Calculated properties

## Ti4BN3 (space group Pm-3m), on the lattice of Zr4BN3
HSE06 results
D(E) averaged from about 0.2 eV below to about 0.2 eV above EF: 0.380 states/eV per atom

## CaGeF6 (space group R-3), on the lattice of SrGeF6
PBEsol results
static dielectric constant: 5.1

## Pd3PtTe4 (space group C2/m)
PET-MAD-S 1.6 (machine-learned potential) results
ΔEf: -0.33 eV/atom

## Cs2H6GeO6 (space group R-3)
HSE06 results
calculated smallest valence-to-conduction band gap at the same k-point: 5.956 eV